Simulation summary

We ran r²SCAN on Ta diffusion via vacancies in MoSi₂ (I4/mmm, no. 139) (substitutional on the Mo site, paired with V_Mo) (remark: a structure wasn't relaxed in its final electronic state) and found that its Bader atomic charge of tantalum in the transition-state configuration is 0.82 e, its transition-state tantalum magnetic moment is 0.0 Bohr magnetons, its saddle-point relaxation volume is 9.7 Å³, its d_min(Ta-Si) at the TS is 2.58 Å and its d_min(Ta-Mo) at the TS is 3.18 Å.

When a surface Ta atom (bonded to 5 N, and to O of the adsorbate; 0.5 Å below the adsorbate-free surface's top heavy atom; one of 2 alike) beside reacted H2O2 (split into 2 × OH (on Ta)) on bare, distorted (100) surface of cubic TaN (surface concentration Γ = 0.65 nm⁻²) is calculated with r2SCAN on r2SCAN+rVV10 geometries (remark: the thin slab distorts; the surface is metastable, as it has a lower form; other products may be lower), the Ta Bader charge (ground state) is 2.10 e and the Bader charge of Ta with the core hole (hole charge included) is 1.62 e.